| compound | symmetry | case | method | remark | result |
|---|---|---|---|---|---|
| Ti$_2$N$_2$O | Cc, #9 | -1.2% isotropic strain within the (001) plane | PBE | - | energy relative to the unstrained cell 4.443 meV/atom; mean in-plane stress, positive in tension -5.420 GPa |
| ordered Cd$_{0.5}$Zn$_{0.5}$O | P3m1, #156 | -0.75% isotropic strain within the (0001) plane | PET-OMAD-S+D3(BJ) (machine-learned potential) | - | energy relative to the unstrained cell 0.750 meV/atom; mean in-plane stress, positive in tension -1.183 GPa |
| PdAu$_3$Sn$_2$ | C2/m, #12 | +0.75% isotropic strain within the (001) plane | PET-MAD-S 1.6 (machine-learned potential) | - | energy relative to the unstrained cell 0.448 meV/atom; mean in-plane stress, positive in tension 0.464 GPa |
| ordered In$_{0.75}$Ga$_{0.25}$As$_{0.5}$Sb$_{0.5}$ | Cm, #8 | +2.4% isotropic strain within the (010) plane | PET-OMat-S (machine-learned potential) | - | energy relative to the unstrained cell 9.374 meV/atom; mean in-plane stress, positive in tension 1.957 GPa |
| full-Heusler MnFe$_2$Si | - | +2.4% axial strain in the [111] direction | MACE-MPA-0 (machine-learned potential) | - | energy relative to the unstrained cell 6.429 meV/atom; uniaxial stress, positive in tension 7.678 GPa |
| La$_2$YLuO$_6$ | Pm, #6 | +3% uniaxial deformation along [100], cell otherwise fixed | MACE-MPA-0 (machine-learned potential) | - | energy relative to the unstrained cell 5.651 meV/atom; uniaxial stress, positive in tension 3.966 GPa |
| Ti4InAlC2 | P-6m2 | +3% biaxial strain in the (0001) plane | PET-OMAD-S (machine-learned potential) | - | energy relative to the unstrained cell 23.44 meV/atom; mean in-plane stress, positive in tension 8.545 GPa |
| PbTiBr$_6$ | - | two-dimensional structure, uniaxially strained by +3.2% along a shortest lattice vector | LDA | - | energy relative to the unstrained cell 0.683 meV/atom; uniaxial stress, positive in tension 0.144 N/m |
| Ti3HfCN3 | R3m | +3% biaxial strain in the (0001) plane | PET-OMAD-S (machine-learned potential) | - | energy relative to the unstrained cell 24.50 meV/atom; mean in-plane stress, positive in tension 12.88 GPa |
| ordered W$_{0.5}$Mo$_{0.5}$ | Cmmm, #65 | -2% isotropic strain within the (001) plane | PBE | - | energy relative to the unstrained cell 19.15 meV/atom; mean in-plane stress, positive in tension -10.13 GPa |
| ordered In$_{0.5}$Al$_{0.5}$P | R3m, #160 | +2.4% axial strain in the [11-20] direction | GFN1-xTB (tight binding) | - | energy relative to the unstrained cell 3.165 meV/atom; uniaxial stress, positive in tension 1.798 GPa |
| TaNbN2 | P-6 | +0.75% shear strain between [11-20] and [1-100] | MACE-MPA-0 (machine-learned potential) | - | energy relative to the unstrained cell 0.160 meV/atom; shear stress 0.610 GPa |
| In2GaAlO6 | P-6m2 | +1.2% biaxial strain in the (0001) plane | PBE+D3(BJ) | - | energy relative to the unstrained cell 2.938 meV/atom; mean in-plane stress, positive in tension 3.276 GPa |
| Sn$_3$Bi$_2$ | Pn-3m, #224 | +4.5% uniaxial deformation along [111], cell otherwise fixed | MACE-MPA-0 (machine-learned potential) | - | energy relative to the unstrained cell 7.018 meV/atom; uniaxial stress, positive in tension 1.262 GPa |
| Na$_3$SbO$_4$ (sodium orthoantimonate) | P-43n, #218 | -2% isotropic strain within the (111) plane | PET-OMat-S (machine-learned potential) | - | energy relative to the unstrained cell 1.537 meV/atom; mean in-plane stress, positive in tension -0.775 GPa |
| Cu$_2$CdSnO$_4$ | C2/m, #12 | -2.4% isotropic strain within the (100) plane | PBE+D3 | - | energy relative to the unstrained cell 8.360 meV/atom; mean in-plane stress, positive in tension -4.008 GPa |
| Ga$_2$AsBi | P-4m2, #115 | -2.25% isotropic strain within the (110) plane | r2SCAN | - | energy relative to the unstrained cell 8.028 meV/atom; mean in-plane stress, positive in tension -2.198 GPa |
| D022 NbPd$_3$ | I4/mmm, #139 | (100) biaxial strain, ε$_∥$ = +2.4%, ε$_⊥$ = 0 | PET-OMat-S (machine-learned potential) | - | energy relative to the unstrained cell 22.17 meV/atom; mean in-plane stress, positive in tension 8.752 GPa |
| Ba$_3$ZrTi$_2$O$_9$ | Amm2, #38 | -2% axial strain in the [100] direction | rigid-ion Morse (force field) | doubtful | energy relative to the unstrained cell 3.957 meV/atom; uniaxial stress, positive in tension -4.835 GPa |
| SnSi$_5$ | C2/m, #12 | +3% isotropic strain within the (100) plane | GFN1-xTB (tight binding) | - | energy relative to the unstrained cell 18.93 meV/atom; mean in-plane stress, positive in tension 4.174 GPa |
| CuAlTe2 | P3m1 | -3% biaxial strain in the (0001) plane | AM05 | - | energy relative to the unstrained cell 17.54 meV/atom; mean in-plane stress, positive in tension -3.514 GPa |
| Ni3Sn4 | C2/m | +1% biaxial strain in the (001) plane | SevenNet-0 (machine-learned potential) | - | energy relative to the unstrained cell 1.048 meV/atom; mean in-plane stress, positive in tension 0.909 GPa |
| purple plague (AuAl2) | Fm-3m | +0.8% uniaxial strain along [001] | PET-OMat-S (machine-learned potential) | - | energy relative to the unstrained cell -0.042 meV/atom; uniaxial stress, positive in tension -0.115 GPa |
| MnCo$_6$Pt | P4/mmm, #123 | -1% axial strain in the [110] direction | PET-OMat-S (machine-learned potential) | - | energy relative to the unstrained cell 0.867 meV/atom; uniaxial stress, positive in tension -2.378 GPa |
| CaPb$_2$Zr$_3$O$_9$ | Amm2, #38 | +2% axial strain in the [010] direction | PBEsol | - | energy relative to the unstrained cell 3.152 meV/atom; uniaxial stress, positive in tension 3.604 GPa |
| WSTe | P-6m2, #187 | +1.2% axial strain in the [11-20] direction | PBEsol0 | doubtful: it includes the strain energy of another functional's geometry | energy relative to the unstrained cell 3.000 meV/atom |
| Co6Pd | C2/m | +1.2% biaxial strain in the (001) plane | MEAM (force field) | - | energy relative to the unstrained cell 3.888 meV/atom; mean in-plane stress, positive in tension 4.414 GPa |
| WMoAl10 | P312 | +1% biaxial strain in the (0001) plane | MACE-MPA-0 (machine-learned potential) | - | energy relative to the unstrained cell 2.510 meV/atom; mean in-plane stress, positive in tension 2.591 GPa |
| ordered Hf$_{0.5}$Zr$_{0.5}$STe$_{0.5}$Se$_{0.5}$ | Pm, #6 | (001) biaxial strain, ε$_∥$ = -3.6%, ε$_⊥$ = 0 | PBE+D3(BJ) | - | energy relative to the unstrained cell 26.20 meV/atom; mean in-plane stress, positive in tension -4.907 GPa |
| Ag$_2$CuAl$_9$ | P4/mmm, #123 | +2.4% isotropic strain within the (001) plane | EAM (force field) | - | energy relative to the unstrained cell 5.672 meV/atom; mean in-plane stress, positive in tension 2.124 GPa |
| PbZrO$_3$ (lead zirconate) | Amm2, #38 | -0.8% isotropic strain within the (001) plane | CHGNet 0.3.0+D3(BJ) (machine-learned potential) | - | energy relative to the unstrained cell 1.158 meV/atom; mean in-plane stress, positive in tension -1.491 GPa |
| ordered NbAs$_{0.75}$P$_{0.25}$ | C2, #5 | (010) biaxial strain, ε$_∥$ = +1.6%, ε$_⊥$ = 0 | r2SCAN | - | energy relative to the unstrained cell 11.28 meV/atom; mean in-plane stress, positive in tension 6.652 GPa |